Calculated properties

Ta2GeP [Pc] was studied in PBEsol (remark: doubtful: the cell and its end members may not have kept one structure), where its formation energy referenced to the I41md phases of TaGe and TaP equals 15.31 meV per atom.